[HSE06 on r2SCAN geometries] a-InGaZnO4 at a low density of 4.75 g/cm³, O atom (bonded to 2 Ga and 1 Zn at 1.82 to 2.10 Å), defect-free, quenched sample 8 (remark: such values missed their lab check; a learned potential made the glass): ¹⁷O NMR quadrupolar coupling parameter C_Q = 5.06 MHz